Calculated properties

At the harmonic transition-state theory on optB88-vdW//rev-vdW-DF2 level, (CH3)2NNH2(ad) → CH3N(CH2)NH2(ad) + H(ad) on Cp/Ru(0001) (Cp precoverage 1.9 × 10¹⁴ cm⁻²) (1.59 nm² cell) (remark: the same calculation in rev-vdW-DF2 missed its lab check on clean surfaces' barriers; any barrier to entering the layer is left out; may be too fast, as any rise to the separated fragments isn't counted) shows a common logarithm of the reaction probability per surface collision from the gas phase at 300 °C, layer blocking not included of -0.3. At the harmonic transition-state theory on r2SCAN+rVV10//rev-vdW-DF2 level, the reaction HCHO* → CH2* + O* on Mo(110) precovered with 1.8 CH2CHCHCH2 per nm² (1.12 nm² cell) (remark: the same calculation in rev-vdW-DF2 missed its lab check on clean surfaces' barriers; the layer has a lower arrangement that the search missed; any barrier to entering the layer is left out) shows a common logarithm of the reaction probability per surface collision from the gas phase at 300 °C, layer blocking not included of 0.0.